Calculated properties

Within PBEsol, Sc4PtNi2Sn in R-3m, No. 166 is found to have a mean density of states in a window of roughly ±0.2 eV centred on EF of 0.717 states/eV per atom, a G_Hill of 32.36 GPa, an E_VRH of 88.73 GPa, an elastic modulus C11 of 159.1 GPa, an elastic modulus C12 of 103.9 GPa and an elastic modulus C13 of 81.94 GPa.
Within r2SCAN, La3Fe2O3P2 in I4/mmm, No. 139 (+4.5% shear strain between [100] and [001]) is found to have a mean density of states in a window of roughly ±0.2 eV centred on EF of 0.356 states/eV per atom, a ΔE vs. the undeformed cell of 6.065 meV per atom and a σ_shear of 2.883 GPa.
Within LAK, L12 TiRh3 (+3.6% shear strain between [110] and [001]) is found to have a mean density of states in a window of roughly ±0.2 eV centred on EF of 0.887 states/eV per atom, a Fermi-surface average of vF of 4.114 10⁵ m/s, a ΔE vs. the undeformed cell of 9.248 meV per atom and a σ_shear of 5.655 GPa.
NbRu2Al3 in P4/mmm, No. 123 was studied in LDA, where its mean density of states in a window of roughly ±0.2 eV centred on EF equals 0.717 states/eV per atom.
Mn4C in Pm-3m, No. 221 (on the lattice of Mn4N) was studied in HSE06, where its mean density of states in a window of roughly ±0.2 eV centred on EF equals 0.538 states/eV per atom, its near-EF spin polarization equals -54.12 %, its G_Hill equals 51.61 GPa, its E_VRH equals 132.3 GPa, its elastic modulus C11 equals 135.2 GPa and its elastic modulus C12 equals 83.74 GPa.
SrAg2Al2 in P4/nmm, No. 129 was studied in r2SCAN (remark: doubtful), where its mean density of states in a window of roughly ±0.2 eV centred on EF equals 0.478 states/eV per atom.
Zr3Au in P4/mmm, No. 123 was studied in OFR2, where its mean density of states in a window of roughly ±0.2 eV centred on EF equals 0.755 states/eV per atom and its Fermi-surface average of vF equals 2.929 10⁵ m/s.
Within WC, Rh2Co3 in Fmmm, No. 69 (at 10 GPa) is found to have a mean density of states in a window of roughly ±0.2 eV centred on EF of 1.524 states/eV per atom, a near-EF spin polarization of -49.05 % and a largest local magnetic moment (spin contribution) of 1.851 μB.